Simulation summary

[r²SCAN+rVV10] Cu2ZnGeS4 (001) on a SnO (001) substrate: work of interfacial separation = 0.63 J/m^2, shortest interatomic distance across the interface = 2.67 Å, potential step due to the interface dipole = 0.73 eV
[r2SCAN] ScRe2 on ZnO(0001): interface energy per unit area = -4.19 J/m^2